Computed values

- FeB2 (Pmmn): HSE06 theoretical band gap 0.00 eV
- BiInS3 (P21/m): LDA (remark: doubtful: it includes the strain energy of another functional's geometry) energy of formation -0.55 eV/atom
- wurtzite BN, -0.5% biaxial strain in the (11-20) plane: PET-OMat-S (machine-learned potential) energy relative to the unstrained cell 0.869 meV/atom, mean in-plane stress, positive in tension -4.875 GPa
- SrPdAs (P63/mmc): LDA energy of formation -0.98 eV/atom
- La2PdPtIn2Ga4 (C222): r2SCAN density of states within about 0.4 eV of the Fermi level 0.440 states/eV per atom, highest zone-centre vibration of the computed cell 235.7 cm⁻¹, energy of mixing from LaPdInGa2 and LaPtInGa2 in the I-4m2 structure -0.832 meV/atom
- ZnMg3S3Se (R3m), on the lattice of CdMg3S3Se: HSE06 theoretical smallest direct gap 3.073 eV
- HfIrPtAu (Pmmm): PET-OMat-S (machine-learned potential) lowest optical phonon at the zone centre (negative if imaginary) 97.85 cm⁻¹
- MgAgSn2 (P4/mmm): PET-OMAD-S (machine-learned potential) shear modulus (Hill average) 8.04 GPa, Young's modulus (Hill average) 23.02 GPa, elastic constant C11 63.73 GPa, elastic constant C12 60.26 GPa, elastic constant C13 44.86 GPa, elastic constant C33 76.97 GPa
- Cs2ThBr2Cl3I (Fmm2): HSE06 (remark: doubtful: it includes the strain energy of another functional's geometry) energy of mixing from Cs2ThBr5I and Cs2ThCl5I in the I4mm structure 0.275 meV/atom
- MgPt5As (P4/mmm): PBEsol (remark: without LO-TO splitting) top optical phonon 278 cm-1
- Rb2Mg2SbBi (P4mm): PET-OMat-S (machine-learned potential) volume 36.0 Å³/atom
- YAgOSe (P4/nmm): PBEsol volume 17.6 Å³/atom
- V6Mo3MnCr2 (Cmmm), +2.4% uniaxial strain along [010]: WC density of states within about 0.4 eV of the Fermi level 0.790 states/eV per atom
- MgS (P42/mnm): PBEsol static permittivity 6.5; vs measured: MgS (rock salt, Fm-3m): static permittivity 11
- Pt3Sb (P63/mmc), on the lattice of Rh3Sb: HSE06 theoretical band gap 0.00 eV
- Cd3Hg3Se5Te (P3m1), -1% biaxial strain in the (10-10) plane: LDA theoretical band gap 0.00 eV